Calculations on Al5PAs3Sb (C2) (C2 order with 50% unlike pairs) with AK13 yield an ε∞ (isotropic average) of 7.584 and a zero-frequency electronic refractive index (directional average) of 2.754.
Calculations on stannic oxide (P21/c) with SG4 (remark: doubtful) yield an ε∞ (isotropic average) of 5.027 and a zero-frequency electronic refractive index (directional average) of 2.242. In experiments on SnO2 (P42/mnm), the electronic permittivity is 4.1 (approximate value). In experiments on SnO2 (tetragonal, P42/mnm), the refractive index is 1.997 (293 K).
With HLE16, we obtain for Rb2SCl4Br2 (I4/mmm) an ε∞ (isotropic average) of 2.977, a zero-frequency electronic refractive index (directional average) of 1.725 and a refractive index difference ne − no of 0.121.
Calculations on Mg3Al2Se6 (R3) with AK13 yield an ε∞ (isotropic average) of 4.016, a zero-frequency electronic refractive index (directional average) of 2.004 and a refractive index difference ne − no of 0.002.
Calculations on InAl2As3 (Imm2) (+1% uniaxial strain along [001]) with DFT-PBEsol (remark: doubtful) yield an ε∞ (isotropic average) of 11.00 and a zero-frequency electronic refractive index (directional average) of 3.317.
Calculations on Zn4SSe2Te (Pmm2) (under 1 GPa pressure) with DFT-PBEsol (remark: doubtful: the k-mesh, or the interpolation on it, may be too coarse) yield an ε∞ (isotropic average) of 7.664.
Calculations on Sr3ZrTi2O9 (P-3m1) with DFT-PBEsol yield an ε∞ (isotropic average) of 5.660, a zero-frequency electronic refractive index (directional average) of 2.379 and a refractive index difference ne − no of -0.004.
With DFT-PBEsol, we obtain for rubidium fluoride (Fm-3m) (fixed CsF cell) an ε∞ (isotropic average) of 1.996, a zero-frequency electronic refractive index (directional average) of 1.413 and a refractive index difference ne − no of 0.000. Experimentally, unstrained RbF (Fm-3m) has an electronic permittivity of 1.93. Experimentally, unstrained RbF (cubic, Fm-3m) has a refractive index of 1.398 (at 589 nm, 298 K).
With DFT-PBEsol, we obtain for Sr4PBiO (I4mm) (remark: doubtful) an ε∞ (isotropic average) of 9.612 and a zero-frequency electronic refractive index (directional average) of 3.100.